DFT results

| crystal | theory | base-10 logarithm of the density of mid-gap states [per eV and cm²] | work per unit area to separate the interface into two free surfaces [J/m²] |
|---|---|---|---|
| Ag on H-terminated 2-atomic-layer Si on GaP(110) | PBEsol | 13.33 | 0.319 |